DFT results

r²SCAN predicts that Y5Al2Bi (I4/mcm) has a permittivity at 633 nm (ε1) of -1.8 and a permittivity at 633 nm (ε2) of 14.